rev-vdW-DF2 run on AlMe3 adsorbed on bare TaC(100), coverage 0.78 per nm², intact (remark: the same calculation in r2SCAN+rVV10 missed its lab check; counts from the monomer, though the vapour can be largely dimers) finished: adsorption energy (negative if bound) = -1.90 eV
r2SCAN+rVV10 run on tetragonal (P4mm) BaTiO₃(001) sandwiched between short-circuited Ir(001) electrodes, 16 cation planes thick, ending in TiO2 below and BaO above, fcc Ir strained to fit the film, abrupt single-domain model, polarized toward the top interface, at the interface that the polarization points toward (remark: not checked against measurements) finished: out-of-plane separation Δz between the film's outermost cations and the electrode's terminating plane = 3.24 Å, intralayer buckling of the electrode's 1st layer = 0.04 Å, σ_Bader (electrode half next to the interface) = -1.74 e/nm², mean Bader charge q_Bader of the film's outermost O = -1.23 e, greatest out-of-plane protrusion of the film's O atoms past its interfacial cation layer = -0.19 Å
PBE0-D3(BJ)/SMD//B3LYP-D4 run on HF₂⁻-induced Si–C bond scission in Si(OH)₂F–CH₃ (low-k OSG cluster model) in aqueous solution, explicit solvation by 3 extra waters, 1 molar etchant, direct channel, not via an adduct (remark: this method missed its lab check; the change with temperature is unreliable) finished: log10 k (Eyring, per bond, k in s⁻¹, 80 °C, 1 M etchant) = -10.3
a mean-field microkinetic model on optB88-vdW//rev-vdW-DF2 (worse than guessing on published processes) run on thermal ALD of NiSi on Ni/Si-terminated NiSi(111) from Ni(iPr-amd)2, then SiH2I2, doses: 10 Pa for 2 s then 100 Pa for 10 s, with 5 s purges, iPr-amd: N,N'-diisopropylacetamidinate (remark: this model missed its lab check; growth from the precursor alone may be false; the precursor already loosens a ligand as it lands; the model has no sink for the precursor's carbon, so any that stays limits growth; some by-products' volatility is assumed; self-limited growth, off the film's composition, with solid SiC favoured) finished: net growth per cycle (GPC) of Ni at 400 °C = 0.43 atoms/nm², net growth per cycle (GPC) of Si at 400 °C = 0.85 atoms/nm²
harmonic transition-state theory on rev-vdW-DF2 run on reaction Mo(N(CH3)2)4* → Mo(CH3NCH2)(N(CH3)2)3* + H* on Mo(110) precovered with 4.6 H per nm², lateral cell area: 1.75 nm² (remark: this method missed its lab check on clean surfaces' barriers; may be too fast, as any rise to the separated fragments isn't counted) finished: lg(k_fwd/s⁻¹) at 200 °C = 10.3, lg(k_fwd/s⁻¹) at 300 °C = 10.7, lg(k_fwd/s⁻¹) at 400 °C = 11.0, log₁₀ of the reaction probability per gas-surface collision at 300 °C, without blocking by the layer = 0.0
r2SCAN run on trivalent silicon defect bonded to three oxygen atoms near the boundary between nitrided SiO₂ and (110) silicon, 6.1 Å into the a-SiO₂ from interface 1 (remark: one site in one model; shallow levels aren't counted) finished: preferred charge state for a Fermi level at the Si valence-band edge = 1 e, defect charge state with the Fermi level at the Si conduction band edge = 0.00 e
B2GP-PLYP-D3(BJ)//ωB97X-D3(BJ) run on gas-phase ion-pair formation e⁻ + LuMe2 → LuMe⁺ + CH3⁻ + e⁻ (remark: not checked against measurements) finished: thermochemical onset at 0 K = 8.48 eV
r2SCAN ΔSCF on r2SCAN+rVV10 geometries run on α-Al₂O₃ (0001) (hydroxylated, bridging OH: 15.3 nm⁻²), Hf atom (bonded to 4 O, and to O of the surface) of intact adsorbed Hf(OiPr)4, surface concentration Γ = 0.73 nm⁻² (remark: not checked against measurements; less sure for a transition metal in a compound) finished: core-level Hf 4f7/2 binding-energy shift (relative to Hf bonded to 4 O in gaseous Hf(OiPr)4) = -0.48 eV, initial-state part of the Hf 4f7/2 shift (relative to Hf bonded to 4 O in gaseous Hf(OiPr)4) = 0.34 eV, final-state (screening) part of the Hf 4f7/2 shift (relative to Hf bonded to 4 O in gaseous Hf(OiPr)4) = -0.82 eV
PBEsol run on asymmetric 44.4° grain boundary (1 -11 5)/(-1 -1 1) (Σ21) in CsCl-type NiAl (remark: not checked against measurements) finished: grain boundary energy per unit area = 1.22 J/m²
DD-r2SCAN run on polar orthorhombic hafnia (Pca2₁, No. 29), Ta at the Hf position, total spin moment of 0 μB in the +1 charge state and 1 μB in the 0 charge state (remark: such values missed their lab check) finished: vertical emission energy for recombination of a conduction band electron with the defect in charge state +1 = 0.90 eV, Franck-Condon photoionization energy for electron release from charge 0 = 2.83 eV, vertical PL energy, valence band hole captured by the defect at q = 0 = 4.05 eV, vertical absorption energy for exciting a valence band electron to the defect at charge +1 = 5.98 eV
r2SCAN run on a Ga dangling bond (backed by two Sb and one O) near the interface of Al2O3 on Ga-terminated GaSb(001), 0.2 Å into the GaSb from interface 1, the upper cation-terminated (001) face of GaSb against Al2O3, total charge 0, reaction: Ga• + H2 → Ga-H + H (remark: one path at one site in one model; the released atom ends up bonded, not free; the products have a lower arrangement; only H's modes are counted; not checked against measurements) finished: ZPE correction to the forward barrier (H) = -0.089 eV, ΔE_ZPE‡ (forward, D) = -0.063 eV, zero-point energy correction to the reverse barrier for hydrogen = -0.072 eV, zero-point energy correction to the reverse barrier for deuterium = -0.051 eV, zero-point energy of the products minus that of the reactants, with hydrogen = -0.017 eV, ΔZPE of reaction for D = -0.012 eV
ωB97M-V//r2SCAN+rVV10 run on YF₃(010), reaction YCl* + 2 F* → Y vacancy + YF2Cl(g) at a top Y atom (originally bonded to 8 F), A = 1.66 nm² per surface cell (remark: not checked against measurements) finished: ΔE_des of the etch product = 6.57 eV
optB88-vdW on rev-vdW-DF2 geometries run on adsorbate-free W(110) surface, ordered monolayer of the carboxylic acid C9H18O2 (R-COOH → RCOO* + ½ H2, R = octyl), surface density 3.54 molecules per nm², 1 in each cell (remark: this kind of calculation missed its lab check; such changes were mostly too negative; noisy by about 0.05 eV; a carboxylate has bent over, and binds through its carbon too) finished: coating-induced work function change = -1.01 eV
r2SCAN with HSE06 band edges run on CuAu-ordered GaAlAs₂, Ti at the Ga position, chemically ordered alloy, growth conditions giving the lowest formation energy, Δμ(Ti) = -1.32 eV, Δμ(Ga) = -0.09 eV with respect to elemental Ti and Ga (remark: not checked against measurements) finished: E_f(q = +1, EF = E_VBM) = 0.91 eV, E_f(q = 0, EF = E_VBM) = 1.66 eV, E_f(q = -1, EF = E_VBM) = 3.15 eV, midgap formation energy = 1.66 eV
HISS run on Cl on O's site in amorphous In-Ga-Zn oxide (In:Ga:Zn = 2:2:1), mean over sites, Fermi level at the conduction band minimum, against ½Cl2 and ½O2 (remark: a learned potential made the glass; not checked against measurements; some of its traps are shallow in r2SCAN, and may ionise in a larger cell) finished: energy of formation for charge state -1 = 3.05 eV
r2SCAN run on LaIrIn₅ (P4/mmm, No. 123), after r2SCAN structural relaxation finished: (ρ₀λ)_a, constant mean free path = 16.0 ×10⁻¹⁶ Ω m², (ρ₀λ)_c, constant mean free path = 24.3 ×10⁻¹⁶ Ω m², ratio λ/⟨σ⟩ of mean free path to direction-averaged conductivity (constant λ) = 18.0 ×10⁻¹⁶ Ω m²
RPBE on r2SCAN+rVV10 geometries run on isolated V atom on substrate-free 1H-MoS₂ single layer with a through-thickness S divacancy, one S atom missing from each face at the same lateral site (remark: not checked against measurements) finished: barrier to cross the sheet from its landing position = 2.66 eV
CCSD(T)//PBE0-D3(BJ) run on the gas-phase reaction InH2(OiPr) → InH3 + Me2CO (remark: not checked against measurements) finished: reaction enthalpy at 298 K = 91.1 kJ/mol
r2SCAN+rVV10 run on one Rh adatom on free-standing graphene with a V2(H)4 divacancy, i.e. one H bonded to each of the 4 rim atoms, activated state for permeation through the membrane finished: energy required to deform the sheet = 1.72 eV
rev-vdW-DF2//r2SCAN+rVV10 run on F-covered RuAl(110) (4.0 F/nm² on the terrace), etch step *AlF + *F → AlF2(g) (the Al is an adatom, and takes F from the terrace), A = 1.00 nm² per surface cell (remark: not checked against measurements; a higher saddle may lie on the way; its electronic state is in doubt; r2SCAN+rVV10's magnetism here may be an artefact) finished: activation energy Ea = 0.16 eV, ETS − E_products(ads) = 0.58 eV
RPBE//rev-vdW-DF2 run on Al(C₂H₅)₂Cl* fragmentation step giving Al(C₂H₅)Cl* + C₂H₅* on a CoAl(110) slab with an Al/Co mixed termination finished: activation energy from the adsorbed reactant = 0.02 eV, saddle-point energy with respect to the gaseous reactant = -0.37 eV
ωB97M-V/SMD//B3LYP-D4 with 12 explicit outer waters and a learned potential's vibrations run on aqueous conversion of [In(C4H5NO4)(H2O)3]⁺ (octahedral, singlet, ligand bound by 1 amine N and 2 carboxyl O) to [In(C4H6NO4)(OH)(H2O)5]⁺ (pentagonal bipyramidal, singlet, ligand bound by 1 carboxyl O, protonated at amine N), balanced by liquid water; ligand, in any protonation state: L-aspartate (remark: not checked against measurements; unsure by about 10 kJ/mol) finished: standard Gibbs free energy change at 25 °C = 29.0 kJ/mol
B3LYP-D4/C-PCM with no outer waters run on aqueous [CrO₃F₂]²⁻ ion, trigonal-bipyramidal geometry, singlet state finished: highest normal-mode frequency (harmonic) = 951 cm^-1
r2SCAN-D4//ωB97X-D3(BJ) run on gaseous NC4H8, name: the neutral radical of the pyrrolidino ligand (remark: this method's mean absolute error is over its lab check's limit) finished: adiabatic electron affinity EA_ad = 0.45 eV